Computed values

compound & symmetry & theory & result \\
\hline
chalcopyrite MgSnSb2 & - & HSE06 & calculated energy gap 0.94 eV \\
In2AlSb3 & Cm & rev-vdW-DF2 & enthalpy of formation 0.02 eV/atom \\